pristine W(110), Mg atom (bonded to 2 C, and to 4 W of the surface) of intact adsorbed MgCp2, adsorbed at an areal density of 0.88/nm²
functional: PBEsol ΔSCF on r2SCAN+rVV10 geometries
remark: its lab check passed, but had no case like this; partly dissociated, with a bond stretched by over 18%; its calibration, in a metal, may not carry over
Mg 2p3/2 binding energy (referenced to the Fermi level, calibrated to one measured line): 49.69 eV

bare MgO (100) substrate, surface Mg atom (bonded to 5 O, and to Cl of the adsorbate; 0.1 Å above the adsorbate-free surface's top heavy atom; one of 2 alike) beside the adsorbed product of the step Si2Cl6 → SiCl3* + SiCl3* (SiCl3 = trichlorosilyl), adsorbed at an areal density of 0.71/nm²
functional: HSE06 ΔSCF on r2SCAN+rVV10 geometries
remark: its lab check passed, but had no case like this; its calibration, in a metal, may not carry over; the product may have lower forms
Mg 2p3/2 binding energy (referenced to the vacuum level of the adsorbate-free surface, calibrated to one measured line): 53.74 eV

(101) surface of α-cristobalite SiO<sub>2</sub> with a single-silanol density of 4.9 nm⁻², Mg atom (in C5H5MgO3; bonded to C, and to 4 O of the surface) of the adsorbed product of the step O-Mg(C5H5)* + O3 → O-Mg(C5H5O3)* (earlier: MgCp2 binds at O-H and loses Cp as CpH), adsorbed at an areal density of 0.61/nm²
functional: HSE06 ΔSCF on r2SCAN+rVV10 geometries
remark: its lab check passed, but had no case like this; its calibration, in a metal, may not carry over; the product may have lower forms
Mg 2p3/2 binding energy (referenced to the vacuum level of the adsorbate-free surface, calibrated to one measured line): 56.01 eV